Calculated properties

Formula; Symmetry; Case; Method; Result
Ti2TaN2; C2/m, no. 12; -; r²SCAN; "crystal density 8.83 g/cm^3; energy above the lowest-energy combination of other phases 7 meV atom⁻¹; electronic DOS g(E_F) 0.43 per eV per atom"
Ta7P; Cmcm, no. 63; no spin; r²SCAN+rVV10; "crystal density 15.66 g/cm^3; atomization energy per atom 8.08 eV atom⁻¹; electronic DOS g(E_F) 0.747 per eV per atom"
Ta2CN; P63/mmc, no. 194; -; r²SCAN; "crystal density 14.51 g/cm^3; energy above the lowest-energy combination of other phases 116 meV atom⁻¹; atomization energy per atom 7.99 eV atom⁻¹; electronic DOS g(E_F) 0.25 per eV per atom"
Sr5O3; Cmcm, no. 63; -; r²SCAN; "crystal density 3.70 g/cm^3; energy above the lowest-energy combination of other phases 31 meV atom⁻¹; atomization energy per atom 4.39 eV atom⁻¹; electronic DOS g(E_F) 0.15 per eV per atom"
Cu2RhO2F; P63/mmc, no. 194; -; r²SCAN; "crystal density 7.04 g/cm^3; energy above the lowest-energy combination of other phases 221 meV atom⁻¹; atomization energy per atom 4.07 eV atom⁻¹; electronic DOS g(E_F) 0.73 per eV per atom"
Hf3BN5; Pbam; -; r²SCAN; "crystal density 9.90 g/cm^3; energy above the lowest-energy combination of other phases 69 meV atom⁻¹; atomization energy per atom 7.16 eV atom⁻¹"
ScRhSi; Pnma, no. 62; -; r²SCAN; "crystal density 6.12 g/cm^3; energy above the lowest-energy combination of other phases -78 meV atom⁻¹; atomization energy per atom 5.89 eV atom⁻¹; electronic DOS g(E_F) 0.35 per eV per atom"
La2MgSnTe6; P63/mmc, no. 194; -; r²SCAN+rVV10; "crystal density 5.48 g/cm^3; energy above the lowest-energy combination of other phases 220 meV atom⁻¹; atomization energy per atom 3.90 eV atom⁻¹"